Computed values

Bi₂EuO₄Br [P4/mmm, #123], +2.4% biaxial strain parallel to (001) | PET-OMat-S (machine-learned potential) | elastic strain energy 12.31 meV atom⁻¹ | average in-plane stress (tensile positive) 4.334 GPa
NiPd₂PtSi₄ [Pm, #6], (001) biaxial strain, ε_∥ = +3%, ε_⊥ = 0 | GGA-PBEsol (remark: doubtful) | elastic strain energy 29.08 meV atom⁻¹
ZrGeO₄ [Pmn2₁, #31], (100) biaxial strain, ε_∥ = +3%, ε_⊥ = 0 | r²SCAN (remark: doubtful) | elastic strain energy 26.82 meV atom⁻¹
Mn₂BaAs₂ [I4/mmm, #139], +3% biaxial strain parallel to (110) | SevenNet-0 (machine-learned potential) | elastic strain energy 9.032 meV atom⁻¹ | average in-plane stress (tensile positive) 2.141 GPa